First-principles data

An In atom (bonded to 5 O at 2.03 to 2.26 Å) in InGaZnO4 in a low-density amorphous state at 4.75 g/cm³ (defect-free quenched configuration #8) was studied in DFT (r2SCAN) (remark: such values missed their lab check, which had only other elements; a learned potential made the glass), where its ¹¹⁵In quadrupolar coupling constant C_Q equals 224 MHz and its electric-field-gradient (EFG) asymmetry η equals 0.78.